Q: What does r2SCAN give for strontium gold phosphide (Sr2Au3P) (Pmm2)?
A: The distance between the nearest gold and phosphorus atoms is 2.44 angstrom, the Au–Au nearest-neighbor distance is 2.74 angstrom, the distance between the nearest strontium and gold atoms is 3.21 angstrom and the distance between the nearest strontium and phosphorus atoms is 3.28 angstrom.

Q: What does r2SCAN give for nickel palladium selenide (NiPd5Se) (P4/mmm)?
A: The distance between the nearest palladium and selenium atoms is 2.55 angstrom, the distance between the nearest nickel and palladium atoms is 2.72 angstrom and the Pd–Pd nearest-neighbor distance is 2.72 angstrom.

Q: What does r2SCAN give for NaH2PO4 (sodium dihydrogen phosphate) (P2_1/c)?
A: The distance between the nearest hydrogen and oxygen atoms is 1.00 angstrom, the distance between the nearest phosphorus and oxygen atoms is 1.50 angstrom and the distance between the nearest sodium and oxygen atoms is 2.33 angstrom.

Q: What does r2SCAN+rVV10 give for NaInGe2Cl6 (C2/c)?
A: The distance between the nearest germanium and chlorine atoms is 2.32 angstrom, the distance between the nearest sodium and chlorine atoms is 2.82 angstrom and the distance between the nearest indium and chlorine atoms is 3.15 angstrom.

Q: What does r2SCAN give for La3FeGa3Ge2 (P-62m)?
A: The distance between the nearest iron and gallium atoms is 2.70 angstrom, the distance between the nearest lanthanum and iron atoms is 2.94 angstrom and the distance between the nearest gallium and germanium atoms is 2.95 angstrom.

Q: What does r2SCAN give for intermetallic Sc5Mg5Ag2 (C2/m)?
A: The distance between the nearest scandium and silver atoms is 2.66 angstrom, the distance between the nearest scandium and magnesium atoms is 3.02 angstrom and the Mg–Mg nearest-neighbor distance is 3.04 angstrom.

Q: What does r2SCAN give for intermetallic Ti5Al (Cmmm)?
A: The Ti–Ti nearest-neighbor distance is 2.87 angstrom and the distance between the nearest titanium and aluminum atoms is 2.88 angstrom.

Task: estimate the r2SCAN+U result for RaMn2Am2O7 (I4/mmm).
Answer: distance between the nearest manganese and oxygen atoms 1.98 angstrom, distance between the nearest americium and oxygen atoms 2.29 angstrom and distance between the nearest radium and oxygen atoms 2.79 angstrom

Task: estimate the r2SCAN result for scandium titanium molybdenum carbide (ScTiMo2C3) (Cm).
Answer: distance between the nearest molybdenum and carbon atoms 2.05 angstrom, distance between the nearest titanium and carbon atoms 2.09 angstrom and distance between the nearest scandium and carbon atoms 2.19 angstrom

Q: What does r2SCAN+rVV10 give for C26H22Cu3N8O10 (P-1)?
A: The distance between the nearest oxygen and hydrogen atoms is 0.97 angstrom, the distance between the nearest carbon and hydrogen atoms is 1.08 angstrom, the distance between the nearest carbon and oxygen atoms is 1.24 angstrom, the distance between the nearest carbon and nitrogen atoms is 1.33 angstrom, the C–C nearest-neighbor distance is 1.38 angstrom and the distance between the nearest copper and nitrogen atoms is 1.92 angstrom.

Q: What does r2SCAN give for calcium chromium nitride (Ca2CrN2) (C2/m)?
A: The distance between the nearest chromium and nitrogen atoms is 1.76 angstrom and the distance between the nearest calcium and nitrogen atoms is 2.37 angstrom.

Task: estimate the r2SCAN+rVV10 result for C6H5N5 (Cc).
Answer: distance between the nearest hydrogen and nitrogen atoms 1.06 angstrom, distance between the nearest carbon and hydrogen atoms 1.08 angstrom, N–N nearest-neighbor distance 1.33 angstrom, distance between the nearest carbon and nitrogen atoms 1.34 angstrom and C–C nearest-neighbor distance 1.37 angstrom

Task: estimate the r2SCAN result for intermetallic NiRu3Al4 (Pmmm).
Answer: distance between the nearest ruthenium and aluminum atoms 2.49 angstrom and distance between the nearest nickel and aluminum atoms 2.56 angstrom

Task: estimate the r2SCAN+U result for Li3Ni5OF11 (P1).
Answer: distance between the nearest lithium and fluorine atoms 1.89 angstrom, distance between the nearest nickel and oxygen atoms 1.90 angstrom and distance between the nearest nickel and fluorine atoms 1.99 angstrom

Task: estimate the r2SCAN result for barium lanthanum hafnium oxide (Ba3LaHf2O9) (P-3m1).
Answer: distance between the nearest hafnium and oxygen atoms 2.04 angstrom, distance between the nearest lanthanum and oxygen atoms 2.34 angstrom and distance between the nearest barium and oxygen atoms 3.01 angstrom

Task: estimate the r2SCAN result for intermetallic MgTiPdPt (F-43m).
Answer: distance between the nearest magnesium and palladium atoms 2.72 angstrom, distance between the nearest magnesium and platinum atoms 2.72 angstrom and distance between the nearest titanium and palladium atoms 2.72 angstrom